First-principles data

Co8ZrSc3 [R3m], neutral scandium vacancy (VSc) (next to 12 Co, 3 Sc and 1 Zr), supercell size: 36 atoms
functional: r²SCAN+rVV10
remark: doubtful: the cells may be in different spin or electronic states, so their differences needn't come from the stated change
density of states within about 0.4 eV of the Fermi level: 0.828 states/eV per atom

RhSbS(001) [P213], film thickness 6.0 Å
functional: LDA
ionization potential: 5.1 eV

GaCuU(11-20) [P63/mmc], film thickness 4.6 Å
functional: r2SCAN
magnetic moment: 1.1 μB/atom

SnMn3C [Pm-3m], boron-for-carbon substitution (BC), 1/7 substitution
functional: SevenNet-l3i5 (machine-learned potential)
substitution energy: 0.4 eV

Al6CrHf [P4/mmm], nickel-for-chromium substitution (NiCr), 1/4 substitution
functional: r2SCAN
density of states within about 0.4 eV of the Fermi level: 0.300 states/eV per atom
spin polarisation near the Fermi level: -22.01 %
net spin moment of the cell: 6.464 μB
largest spin moment on one atom: 2.869 μB

pyrite iridium dioxide
functional: HISS+SOC
density of states within about 0.4 eV of the Fermi level: 0.421 states/eV per atom

In4AuSb(11-20) [R-3m], film thickness 9.2 Å
functional: r²SCAN+SOC
calculated band gap: 0.0 eV

ZrIrAs [Imm2], neutral Zr-on-As antisite, 24-atom cell, from the pure elements
functional: MS0
remark: doubtful: it includes the strain energy of another functional's geometry
formation energy: 1.2 eV

PuPd5Al2 [C2/m], Sc substituting for Pu, 1 in 4
functional: PBEsol
lattice constant a: 5.783 Å
lattice constant b: 5.782 Å
lattice constant c: 7.921 Å
mean distance from the doped site to its 12 nearest neighbours: 2.888 Å
change in volume per atom: -1.577 %

Bi4Y5S [I4/m], neutral yttrium vacancy (VY) (next to 4 Bi and 2 S), supercell size: 30 atoms
functional: r²SCAN+SOC
density of states within about 0.4 eV of the Fermi level: 0.216 states/eV per atom

VWO4(110) [I41md], film thickness 9.4 Å
functional: r2SCAN
surface energy: 1.2 J/m2

InPd3 [Fmmm]
functional: HSE06
calculated band gap: 0.0 eV

Al4Cu2NiIr [Cmm2], neutral iridium-on-copper antisite (IrCu), supercell size: 32 atoms
functional: MS-PBEl
density of states within about 0.4 eV of the Fermi level: 0.216 states/eV per atom

PtY2 [Pnma]
functional: r2SCAN
formation energy: -1.0 eV/atom

Al2CuNiPt2Ti2 [P-4m2], gallium-for-nickel substitution (GaNi), 1/4 substitution
functional: r²SCAN+rVV10
density of states within about 0.4 eV of the Fermi level: 0.514 states/eV per atom

NiHf2Si3 [Fmmm], germanium-for-silicon substitution (GeSi) (site 1 of 2), 1/18 substitution
functional: HSE06
substitution energy: 0.6 eV

PbSn2Ge2STe4 [P1]
functional: PET-MAD-S 1.6 (machine-learned potential)
shear modulus (Hill average): 15.17 GPa
Young's modulus (Hill average): 37.39 GPa
highest zone-centre vibration of the computed cell: 267.2 cm⁻¹
energy of mixing from Sn2Ge3STe4 and Sn2Pb3STe4 in the Cm structure: 0.287 meV/atom
Poisson's ratio (Hill average): 0.232
longitudinal speed of sound in a polycrystal: 2.683 km/s

Ga2CuZr6 [P-62m]
functional: r2SCAN
volume: 20 Å³/atom

VLuO3 perovskite(100), film thickness 5.5 Å
functional: PBEsol+DMFT
largest lasting moment of a d shell in the paramagnet: 1.907 μB
largest instantaneous moment of a d shell: 2.139 μB

Ca2Fe2P2CN [Imma]
functional: PBEsol
density of states within about 0.4 eV of the Fermi level: 0.583 states/eV per atom
spin polarisation near the Fermi level: -24.84 %
largest spin moment on one atom: 0.380 μB
energy of mixing from CaFePN and CaFePC in the P4/nmm structure: -4.558 meV/atom

SnAl3Ga2Ba5 [P-6m2], cadmium-for-gallium substitution (CdGa), doped with 12.5% cadmium
functional: HSE12
remark: doubtful
density of states within about 0.4 eV of the Fermi level: 0.221 states/eV per atom

AlZn2Cu5(100) [I4/mmm], film thickness 7.4 Å
functional: HSE06
work function: 4.3 eV

Ga2S2Te, two-dimensional crystal
functional: r2SCAN
lattice constant a: 3.662 Å
height between the outermost atoms: 6.307 Å

CsKNaUCl6 [F-43m]
functional: OFR2
magnetic moment: 0.3 μB/atom